Computed values

[r²SCAN+rVV10] CrN (I4/mmm), +2% uniaxial strain along [001], other dimensions held (remark: doubtful): near-Fermi-level density of states (DOS, window half-width ≈ 0.4 eV) = 0.136 states/eV per atom
[PBEsol] ScTeCl, two-dimensional crystal, cell parameters taken from GaTeCl: VBM depth below vacuum = 7.14 eV
[r2SCAN] TaNb3W4Mo4 (Cm), +1.5% uniaxial strain along [100] (remark: doubtful: the k-mesh, or the interpolation on it, may be too coarse): near-Fermi-level density of states (DOS, window half-width ≈ 0.4 eV) = 0.539 states/eV per atom
[PBEsol] AuNi2 (I4/mmm, No. 139), ISPIN = 1: energy with respect to the ferromagnetically initialized state = 17.84 meV per Ni atom